Calculated properties

reaction Ni(CH2CHCH2)2(g) + SiH2I2(g) → NiSi(s) + 3 C2H2(g) + 3 H2(g) + I2(g); CCSD(T) with measured sublimation enthalpies and rev-vdW-DF2's formation energy of the solid; ΔH_r at 298 K: 5.56 eV
exit-channel complex of the gas-phase Ta(CH3O)5 + AlCl3 → Ta(CH3O)4Cl + Al(CH3O)Cl2 ligand exchange, calculated as a singlet; ωB97M-V//ωB97X-D3(BJ) (remark: not checked against measurements); relative enthalpy at 298 K (vs. separated reactants): -254.5 kJ/mol
m-HfO2, aluminum–aluminum defect pair (Al_Hf–Al_Hf), lowest formation energy configuration for each q; HSE06 (remark: not checked against measurements); change in charged-state formation energy at E_F = VBM, q = -2, hydrostatic ΔV/V = -1.5%: -97 meV; change in charged-state formation energy at E_F = VBM, q = -2, hydrostatic ΔV/V = +1.5%: 127 meV; formation enthalpy change of the defect in charge state -2 with -2% equibiaxial strain in the (001) plane, Fermi energy at the valence-band edge: -498 meV; formation enthalpy change of the defect in charge state -2 with +2% equibiaxial strain in the (001) plane, Fermi energy at the valence-band edge: 356 meV; formation energy change ΔE_form at the VBM for defect charge -2 (uniaxial stress ∥ [100], -1% strain): 23 meV; formation energy change ΔE_form at the VBM for defect charge -2 (uniaxial stress ∥ [100], +1% strain): -15 meV
(100) germanium substrate, originally bare with buckled dimers in a p(2×2) pattern, that has taken up 4.7 × 10¹⁴ HCl/cm², recoil ejection of Cl from the surface, PKA: outermost Cl with 1 Cl–Ge bond to the surface, E_PKA = 4.224 eV, direction: outward normal, cell: 1.28 nm², temperature: 0 K, one trajectory; r²SCAN molecular dynamics; mag. moment on the Cl (atomic spheres, 12.9 fs): 0.00 μB; mag. moment on the Cl (atomic spheres, 23.84 fs): 0.00 μB; mag. moment on the Cl (atomic spheres, 41.44 fs): 0.00 μB; mag. moment on the Cl (atomic spheres, 61.24 fs): 0.38 μB; mag. moment on the Cl (atomic spheres, 85.44 fs): 0.46 μB
AlF3, Al primary knock-on atom (PKA), α-AlF3 structure, struck atom bonded to 6 F, 176-atom cell, T = 0 K, recoil about 3° off [11-20] and 38° off the nearest bond vector, passing 0.2 Å from the Al atom 4.8 Å ahead, one 61.6 eV recoil run; PBEsol on r²SCAN geometries (remark: not checked against measurements); max. PE over trajectory frames (perfect lattice taken as zero): 39.05 eV
a shorted capacitor of polar (Pca21) Hf0.5Zr0.5O2 (001) between Mo(110) electrodes, 8 cation planes thick, ordered alloy, bcc Mo strained to fit the film, abrupt single-domain model, polarization counted from cubic fluorite, with 1/2 N added for each outermost cation at its top interface, polarized toward the top interface; TASK on r²SCAN+rVV10 geometries (remark: not checked against measurements); E_z in the film (+z along the out-of-plane polarization): 0.8 MV/cm
α-Al2O3 (R-3c), Zn on Al's site next to Zr on Al's site, charge -1, spin 1/2, about C1 symmetry, nucleus: O with 3 Al at 1.81 to 1.94 Å and 1 Zr at 2.10 Å, 2.1 Å from the atom with the most spin; HSE06; ¹⁷O HFC principal value A_ii (lowest in magnitude): 6.23 MHz; oxygen-17 hyperfine interaction tensor eigenvalue with the middle absolute value: 6.67 MHz; ¹⁷O principal hyperfine coupling constant (largest in magnitude): -10.3 MHz; A_iso^core(¹⁷O): 2.76 MHz
reaction Ti(N(CH3)2)2Cl2* → Ti(N(CH3)2)2Cl* + Cl* on Al-terminated Al3Ti(110) precovered with 7.1 CH3 per nm², in-plane cell area 1.4 nm²; RPBE//rev-vdW-DF2 (remark: the layer has a lower arrangement that the search missed; the layer rearranges into a higher form than its reference, and a lower one may exist; the search may have missed a lower arrangement of the layer; the layer is metastable; any barrier to entering the layer is left out; only an estimate, as no saddle converged); E_TS − E(gas-phase reactant): 1.97 eV
clean MgO(100) surface, ligand transfer O* + TaF5 → O-TaF4* + F*, which hands F to a top Mg atom (originally bonded to 5 O), surface area of 1.41 nm² per cell; r²SCAN+rVV10; ZPVE correction to the adsorption energy before reaction: 0.03 eV; reaction ZPE change, ΔZPE_rxn (product minus separated reactants): 0.03 eV
Si, substitutional gold impurity neighboring a vanadium interstitial defect, charge +2, spin 1, about C2v symmetry, nucleus: Si with 4 Si at 2.35 to 2.41 Å and 1 V at 2.75 Å, 2.75 Å from the atom with the most spin; HSE06 (remark: the isotropic part lacks core polarization); eigenvalue of A(²⁹Si) closest to zero: 4.40 MHz; ²⁹Si A-tensor principal component of second-largest magnitude: 5.38 MHz; ²⁹Si HF tensor principal value A_ii (largest in magnitude): -8.86 MHz
diffusion of the interstitial N along the Σ5 (310)[001] symmetric tilt grain boundary in CsCl-type RhAl; PBEsol (remark: not checked against measurements); E_seg relative to the same defect in bulk RhAl (negative = bound): -2.61 eV
Q³ α-cristobalite SiO2(101) surface (4.9 SiOH nm⁻²), band of the O-H stretch of OH bonded to Hf (one mode per cell) at the reacting site after the step O-Hf(OMe)3* + H2O → O-Hf(OH)(OMe)2* + MeOH (earlier: Hf(OMe)4 monomer binds at O-H and loses OMe as MeOH), in-plane cell area of 1.6 nm²; r²SCAN+rVV10 (remark: such values missed their lab check in r2SCAN+rVV10; the product may have lower forms); harmonic frequency: 3814 1/cm; anharmonicity-corrected wavenumber (Morse model): 3630 1/cm; vibrational wavenumber in the harmonic approximation with hydrogen exchanged for deuterium: 2776 1/cm
amorphous gallium zinc oxide with an atomic Ga:Zn ratio of 1:5, O atom (bonded to 4 Zn; 2.66 Å from the defect) at interstitial H (charge -1; as H on metal; nearest metals Zn at 1.6 Å, Zn at 1.7 Å, Zn at 2.4 Å, Zn at 2.4 Å and Zn at 3.0 Å); r²SCAN (remark: such values missed their lab check; a learned potential made the glass; usually not the lowest form at this charge); nuclear quadrupole coupling constant C_Q of ¹⁷O: -3.13 MHz; η_Q: 0.12
hydrogen transfer to the surface (SiH3Cl* → SiH2Cl* + H*) on Si-terminated C54-TiSi2(111) with an initial F adatom density of 15.4 nm⁻², in-plane cell area 1.36 nm²; r²SCAN+rVV10//rev-vdW-DF2 (remark: the same calculation in rev-vdW-DF2 missed its lab check on clean surfaces' barriers; the surface itself rearranges; the layer rearranges into a lower form than its reference; the layer has a lower arrangement that the search missed; the barrier may be too high, as the path starts above the reactants' lowest state; counts from the reactant's rearranged layer; the top may be too high, as its layer is in a higher form than the reactant's; may include a further rebuilding of the surface); activation barrier relative to the adsorbed reactant: 2.26 eV
Si3H8 adsorbed on Ru/Si-terminated CsCl-type RuSi(110) precovered with 6.2 CO per nm², in-plane cell area 0.97 nm²; RPBE//rev-vdW-DF2 (remark: the same calculation in rev-vdW-DF2 missed its lab check on clean surfaces; it may split as it lands; an adsorbate has partly split); coverage-induced change in adsorption energy from the clean surface (positive if weaker): 2.57 eV
(0001)-oriented β-Si3N4 with 6.0 NH2 and 6.0 NH surface species per nm², band of the Si-N stretch of NH2 bonded to Si (3 modes per cell) at the reacting site after the step N-H* + HfBr4 → N-HfBr3* + HBr, in-plane cell area of 1.5 nm²; r²SCAN+rVV10 (remark: not checked against measurements; the product may have lower forms; less sure, as it couples to atoms that were held); absolute IR intensity A per cell (E-field perpendicular to the surface): 89 km/mol
antiparallel bilayer of GaSe-type AlSe on GaSe in AbbA BaaB stacking, stacking order: bottom → top, anions: uppercase, in-plane lattices: strained to match; LDA (remark: not checked against measurements); calculated energy gap: 1.51 eV
tetragonal SrTiO3 (I4/mcm), Os on Ti's site, charge 0, spin 1, about C1 symmetry, nucleus: Ti with 6 O at 1.89 to 2.02 Å, 3.94 Å from the atom with the most spin; r²SCAN on HSE06 geometries (remark: hardly checked against measurements for such a metal; some of the distortion may be the host's own; in a test radical the isotropic part was over 25% off the all-electron value); ⁴⁷Ti isotropic hyperfine coupling constant: 1.04 MHz; A_dip(⁴⁷Ti) (A∥ = A_iso + 2A_dip): -0.13 MHz
rhombohedral LaAlO3, substitutional iron on the aluminum site (Fe_Al), lowest formation energy configuration for each q; HSE06 (remark: rough, as the host's stress is far from linear; the supercell may bias an open shell's anisotropy; not checked against measurements); lowest principal value of the force dipole tensor at defect charge q = 0 (positive when it dilates the crystal): 7.4 eV; middle principal value of the elastic dipole tensor P_ij at q = 0 (positive = expands the crystal): 8.9 eV; highest principal component of the elastic dipole tensor, P_max (charge state 0, positive for expansion of the host): 8.9 eV
reaction Mo(PhMe)2* → Mo(PhMe)* + PhMe* on Mo(110) precovered with 9.1 H per nm², in-plane cell area 1.75 nm²; rev-vdW-DF2 (remark: this method missed its lab check on clean surfaces' barriers; the path may rise further; any barrier to entering the layer is left out; only an estimate, as no saddle converged); E_TS − E(gas-phase reactant): -0.84 eV
4H-SiC, germanium–sulfur defect pair (Ge_Si–S_C), on the C h site and the Si h site, net spin polarization 1 μB in the +1 charge state and 0 μB in the 0 charge state; HSE06 (remark: the pair isn't bound at some charges; such values missed their lab check); Franck–Condon shift d_FC in charge state +1, from the geometry of charge state 0: 0.56 eV; Huang–Rhys factor S for relaxation in charge state +1 from the geometry of charge state 0: 11; effective phonon energy ħΩ in charge state +1, along the +1/0 configuration coordinate: 45 meV; Franck–Condon shift d_FC in charge state 0, from the geometry of charge state +1: 0.34 eV; Huang–Rhys factor S for relaxation in charge state 0 from the geometry of charge state +1: 5.9; effective phonon energy ħΩ in charge state 0, along the +1/0 configuration coordinate: 49 meV
amorphous indium gallium oxide with an atomic In:Ga ratio of 3:1, mean spectrum of 8 random O atoms, pristine, quenched model 8, 1 eV broadening, energies calibrated against the measured ZnO peak; r²SCAN with a full core hole (remark: such values missed their lab check; a learned potential made the glass); oxygen K-edge photoabsorption onset (defined by σ reaching 0.25 Mb): 531.67 eV; centroid energy of the O K-edge absorption spectrum between 528 and 548 eV: 538.46 eV; X-ray absorption peak energy E_p (O K edge, 1st of 2 peaks): 533.8 eV; energy position of oxygen K-edge XANES peak 2 of 2: 539.1 eV
cuprite (Cu2O), nitrogen–nitrogen defect pair (N_O–N_O), lowest formation energy configuration for each q; DD-r²SCAN (remark: not checked against measurements); Ω_rel for q = -1 with E_F at the valence-band maximum: -3.3 Å3; defect relaxation volume in charge state -1 at E_F = E_CBM: -6.6 Å3
clean Al(111), ordered monolayer of the phosphonic acid C8H19O3P (R-PO(OH)2 → RPO3* + H2, R = octyl), packing density 3.63 molecules/nm², 1 per supercell; optB88-vdW on rev-vdW-DF2 geometries (remark: not checked against measurements; noisy by about 0.05 eV); φ (uncoated substrate): 4.23 eV